Calculated properties

ordered ZnS0.5Se0.5 (space group P3m1) by SevenNet-0 (machine-learned potential) -> volume 21.9 Å³/atom